LAK run on TiPt (Pmma), constrained to the TiAu lattice finished: density of states within about 0.2 eV of the Fermi level = 1.043 states/eV per atom, mean Fermi velocity = 2.702 10⁵ m/s